r2SCAN+rVV10 with HSE06 band edges gives InAs(110) on top of CuAlTe₂(110) a hole barrier from the film into the substrate of 0.09 eV.